We ran DD-PBE0 on HSE06 geometries on a complex of a Mg-for-Hf substitution and a Si-for-Hf substitution (Mg_Hf–Si_Hf) in polar orthorhombic HfO₂ (#29) (charge -1, spin 1/2, about C1 symmetry, nucleus: Si with 6 O at 1.75 to 1.89 Å, part of the defect, 1.75 Å from the atom with the most spin) (remark: this charge is never the stable one; the electron may be partly the host's own) and found that its net spin on the atom (in its Voronoi cell) is -0.013 electrons.
We ran HSE06 on a complex of a vanadium-for-Si substitution and a Si-site vacancy in 4H-SiC (4H polytype, charge -1, spin 1, on the hexagonal site of Si and the quasi-cubic site of Si, about Cs symmetry, nucleus: Si with 4 C at 1.83 to 1.91 Å, 3.68 Å from the atom with the most spin, mean of 2 alike) and found that its net spin on the atom (in its Voronoi cell) is 0.007 electrons, its net s spin on the atom (in its PAW sphere) is -0.003 electrons, its net p spin on the atom (in its PAW sphere) is -0.004 electrons and its net d spin on the atom (in its PAW sphere) is 0.009 electrons.